Computed values

Calculations on the Al_Si-F_i associate in 4H-SiC (at the h site of Si, total magnetic moment 1 μ_B for q = -1 and 0 μ_B for q = -2) with r2SCAN + one-dimensional multiphonon theory with HSE06 coupling (remark: one charge is never the lowest (negative U); the pair isn't bound at some charges; the carrier changes its orbital on the way; such values missed their lab check badly, and real capture can be far faster) yield a σn (direct multiphonon, 300 K, q = -1) of 2.8e-19 cm².